1. low-cristobalite SiO$_2$(101) with 4.9 single silanol groups per square nanometre, reaction O-AlCl2* + H2O + H2O → O-AlCl(OH)* + HCl + H2O (co-reactant's ligand exchange; following O-H* + AlCl3 → O-AlCl2* + HCl; the grafted Al is bonded to one O and one OH of the surface), 1.63 nm² surface cell: HSE06-D3(BJ)//r2SCAN+rVV10 (remark: r2SCAN+rVV10 missed its lab check on barriers; a lower path may exist; the saddle covers only part of the step) activation barrier relative to the adsorbed state 1.48 eV, TS energy vs. separated reactants -0.15 eV, reverse activation energy from the adsorbed products 0.48 eV, ΔE‡_overall, largest rise from any state to a subsequent one, desorption step included 1.82 eV